First-principles data

r²SCAN+U+rVV10 predicts that Cu2Ti5O12 (space group P21/c) has an incompressibility of 205 GPa. r²SCAN predicts that Bi8 C8 Pt1 Zr12 (space group R-3m, no. 166) has a calculated electronic band gap of 0.00 eV. r²SCAN gives La2CdAs2P2 (space group C222) a cell volume per atom of 25.0 Å³/atom. DD-r²SCANH gives CF2 (space group Pnma) a calculated electronic band gap of 10.26 eV. r²SCAN gives the (112) facet of Ni1 Pt1 Ta1 (space group I4mm, no. 107) (spin polarisation off) a surface energy of 2.44 J/m2. r²SCAN predicts that the (121) facet of Ba3 O1 Pb1 (space group Imma, no. 74) (remark: on (121), with the saddle 0.38 eV below the gas) has an energy barrier for dissociating gaseous NH3 on the surface (r²SCAN) of 0.00 eV. r²SCAN gives the (211) facet of Ba4 Be4 Ge19 (space group I-43m, no. 217) a surface energy of 0.94 J/m2. r²SCAN+rVV10 gives the (120) facet of Pd1 Pt1 S2 (space group P42/m, no. 84) a surface energy of 1.20 J/m2. r²SCAN+rVV10 predicts that N4 Ta1 Zr3 (space group Pm-3m, no. 221) has a cell volume per atom of 11.6 Å³/atom. a search for surface states (r²SCAN+rVV10) gives chalcopyrite In0.5Al0.5As (remark: may differ on a face or cut of like energy) a calculated energy range of the band gap covered by surface states of 0.00 eV, a calculated extension of filled surface states into the gap from the valence band edge of 0.00 eV and a calculated extension of empty surface states into the gap from the conduction band edge of 0.00 eV. r²SCAN+rVV10 predicts that Ba1 Bi1 Hf1 (space group I4/mmm, no. 139) has a formation enthalpy of -0.50 eV atom⁻¹. r²SCAN gives Al2 Ge1 In6 N10 Zn1 (space group P1, no. 1) a formation enthalpy of -0.41 eV atom⁻¹.